Simulation summary

When KNaLiI3 in P21/m is calculated with r2SCAN+rVV10, the calculated smallest direct gap is 4.44 eV and the calculated band gap in the presence of spin-orbit coupling is 4.16 eV.

When BaSnAs2 in I4/mcm is calculated with hybrid DFT (HSE06), the calculated smallest direct gap is 1.26 eV, the calculated band gap in the presence of spin-orbit coupling is 0.13 eV and the calculated minimum direct band gap with spin-orbit coupling is 1.24 eV.

We ran hybrid DFT (HSE06) on MgMn2SnO6 in R3 and found that its calculated smallest direct gap is 1.74 eV and its calculated band gap in the presence of spin-orbit coupling is 1.61 eV.

We ran hybrid DFT (HSE06) on C2H5Cl in P21/c and found that its calculated smallest direct gap is 7.22 eV and its calculated band gap in the presence of spin-orbit coupling is 7.18 eV.

When Rb3GaP2 in Ibam is calculated with hybrid DFT (HSE06), the calculated smallest direct gap is 1.29 eV and the calculated band gap in the presence of spin-orbit coupling is 1.28 eV.

When C10H14ClN3O2 in Cc is calculated with hybrid DFT (HSE06), the calculated smallest direct gap is 3.55 eV and the calculated band gap in the presence of spin-orbit coupling is 3.51 eV.

We ran GW (G0W0@r2SCAN) on chrysoberyl (BeAl2O4) and found that its calculated smallest direct gap is 9.98 eV, its quasiparticle residue at the top of the valence band is 0.83 and its quasiparticle weight at the conduction band minimum is 0.87. As measured, it has a band gap of 9.0 eV (approximate value).

When C6H6AgClO4 in Cmcm is calculated with hybrid DFT (HSE06), the calculated smallest direct gap is 4.47 eV and the calculated band gap in the presence of spin-orbit coupling is 4.28 eV.

When Rb3PmTb2Te6 in C2/m is calculated with hybrid DFT (HSE06) (remark: 4f levels left out), the calculated smallest direct gap is 2.54 eV, the calculated band gap in the presence of spin-orbit coupling is 1.62 eV and the calculated minimum direct band gap with spin-orbit coupling is 2.43 eV.

When GdSeBr in Pmmn is calculated with hybrid DFT (HSE06), the calculated smallest direct gap is 3.27 eV.

We ran DFT (r2SCAN) on RbLaPd2H6 in C2/c and found that its calculated smallest direct gap is 1.14 eV.

When Rb3CuMg2Br9 in C2/m is calculated with hybrid DFT (HSE06), the calculated smallest direct gap is 1.24 eV.